## Si(111) covered with hydrogen except at the reacting site, band of the rock of BH2 bonded to Si (one mode per cell) at the reacting site after the step BH3(g) → BH2* + H* (at two neighbouring top atoms (bare Si and bare Si)), 1.2 nm² cell
r2SCAN+rVV10 results
remark: not checked against measurements; the product may have lower forms
infrared intensity (per cell, field normal to the surface): 0.0 km/mol

## α-cristobalite SiO2(101) with a single-silanol density of 4.9 nm⁻², band of the Si-O stretch of OH bonded to Si (one mode per cell) at the reacting site after the step O-H* + Ru(EtCp)(dmpd) → O-Ru(EtCp)* + Hdmpd (dmpd = 2,4-dimethylpentadienyl), 1.6 nm² cell
r2SCAN+rVV10 results
remark: not checked against measurements; the product may have lower forms
infrared intensity (per cell, field normal to the surface): 55 km/mol